{"compound": "tetragonal molybdenum disilicide", "space_group": "I4/mmm, No. 139", "system": "S trapped at a vacancy of Mo, S coordinated by 5 Si", "method": "r2SCAN+rVV10 on rescaled r2SCAN geometries", "remark": "not checked against measurements", "vacancy trapping energy of interstitial sulfur neglecting zero-point energy (positive when trapping is favorable) [eV]": 4.85, "trapping energy of interstitial sulfur at the vacancy (positive if trapping is favourable, including r2SCAN zero-point energy) [eV]": 4.88}